Task: estimate the DFT-PBEsol result for a neutral Ir-on-Ta antisite (site 2 of 4) in TaVIr2Ge2 (Pm) (48-atom cell, from the pure elements).
Answer: formation energy E_f 2.53 eV

Task: estimate the DFT (LDA) result for a neutral Ti vacancy (6-fold site) in Ti10VSb5 (C2) (32-atom cell, from the pure elements) (remark: doubtful: it includes the strain energy of another functional's geometry).
Answer: formation energy E_f 1.67 eV

Task: estimate the DFT-r2SCAN result for a Fe_Co× center in Ga₂CoIr₂FeHf₂ (P4̄m2) (32-atom cell, from the pure elements) (remark: doubtful).
Answer: formation energy E_f 0.75 eV

Q: What does HSE06+D3(BJ) give for a v_W× center (site 3 of 3) in VW₃S₇Te (P3m1) (36-atom cell, from the pure elements) (remark: doubtful: it includes the strain energy of another functional's geometry)?
A: The formation energy E_f is 6.61 eV.

Q: What does SevenNet-0 (machine-learned potential) give for a neutral Sc-on-Te antisite in Sc10Ge3Te3 (P-62m) (32-atom cell, from the pure elements)?
A: The formation energy E_f is 2.46 eV.

Q: What does DFT-HSE06 give for a V_In× center in InMg₂N (R3̄m) (28-atom cell, from the pure elements) (remark: doubtful: it includes the strain energy of another functional's geometry)?
A: The formation energy E_f is 0.59 eV.

Task: estimate the DFT-PBEsol result for a v_V× center (next to 1 V) in Sn₂V₄Nb₃ (P3̄m1) (36-atom cell, from the pure elements).
Answer: formation energy E_f 1.43 eV

Q: What does MACE-MPA-0+D3(BJ) (machine-learned potential) give for a Hᵢ× center in Ga₉NAs₈ (P31m) (36-atom cell, from the pure elements)?
A: The formation energy E_f is 0.26 eV.

Q: What does SevenNet-0 (machine-learned potential) give for a Hᵢ× center in SnGe₇Si₄ (Pm) (24-atom cell, from the pure elements)?
A: The formation energy E_f is 0.78 eV.

Q: What does r2SCAN+rVV10 give for a V_Zn× center (9-fold site) in Sn₂Zn₃Ni₂ (P6₃/mmc) (42-atom cell, from the pure elements) (remark: doubtful: it includes the strain energy of another functional's geometry)?
A: The formation energy E_f is 1.23 eV.

Task: estimate the WC result for an Inᵢ× center in In₂RhS₄ (Imma) (28-atom cell, from the pure elements) (remark: doubtful: it includes the strain energy of another functional's geometry).
Answer: formation energy E_f 1.01 eV

Q: What does DFT-HSE06 give for a V_C× center (next to 2 Nb and 4 Ta) in Nb₂Ta₄HfC₇ (C2/m) (28-atom cell, from the pure elements) (remark: doubtful: it includes the strain energy of another functional's geometry)?
A: The formation energy E_f is 0.55 eV.